Simulation summary

TM run on BaSrNiSbO6 (space group #216) (remark: doubtful: the cell and its end members may not have kept one structure) finished: mixing energy relative to Ba2NiSbO6 and Sr2NiSbO6 in the Fm-3m structure = 7.106 meV atom⁻¹